Calculated properties

formula & space group & functional & result \\
\hline
triclinic Ca$_{2}$As$_{2}$O$_{7}$ & P-1 & r²SCAN & elastic modulus c$_{11}$ 187 GPa; elastic modulus c$_{12}$ 56.3 GPa; elastic modulus c$_{13}$ 68.0 GPa; elastic modulus c$_{22}$ 194 GPa; elastic modulus c$_{23}$ 41.3 GPa; elastic modulus c$_{33}$ 144 GPa \\
K2CaZr(C2O4)4·8H2O & I-4 & r2SCAN+rVV10 & effective mass of holes in the a–b plane 4.9 mₑ; m*$_{h}$,∥c 30 mₑ \\
orthorhombic Ca$_{5}$Au$_{10}$Cd$_{2}$ & Cmce & r²SCAN & mean atomic volume 21.3 A^3/atom \\
orthorhombic LaVSe$_{3}$ & Pnma & r²SCAN & formation energy per atom -1.67 eV atom⁻¹ \\
orthorhombic DySnGe & Cmcm & r²SCAN & ε$_{2}$^inter(3 eV) 17; ε$_{2}$^inter(5 eV) 9.4 \\
monoclinic Ag$_{3}$Ga(PO$_{4}$)$_{2}$ & C2/m & r²SCAN & electric field gradient (EFG) V$_{zz}$ at gallium nuclei 1.83 ×10²¹ V/m²; η of the EFG at Ga 0.42; Ga quadrupolar coupling magnitude 7.55 MHz; Ga NQR frequency ν$_{NQR}$ (highest line) 3.89 MHz; electric field gradient (EFG) V$_{zz}$ at phosphorus nuclei -0.87 ×10²¹ V/m²; η of the EFG at P 0.15 \\
hexagonal Y$_{3}$Sc$_{3}$IrTe$_{2}$ & P-62m & r²SCAN & Bader partial charge averaged over Y sites 1.33 e; Bader partial charge averaged over Sc sites 1.19 e; Bader partial charge averaged over Ir sites -3.86 e; Bader partial charge averaged over Te sites -1.86 e \\
orthorhombic CeRhGe & Pnma & r²SCAN & L* (CIELAB colour) 75; CIELAB red-green coordinate a* 0.00; b* (CIELAB color) 2; chroma C* 2 \\